Calculated properties

compound	case	method	Si-Si distance at the transition state (a bond that the reaction forms) [Å]	H-Si distance at the transition state (a bond that the reaction forms) [Å]	Si-H distance at the transition state (a bond that the reaction breaks) [Å]	lower bound on the transition state's imaginary frequency [cm-1]
otherwise H-passivated Si(001)-2×1 surface	reaction SiH3CH3(g) → SiH2CH3* + H* (dissociative adsorption) at neighbouring atoms of two dimers in one row (bare Si and bare Si), in-plane supercell area 2.36 nm²	r2SCAN+rVV10	3.30	1.77	1.63	52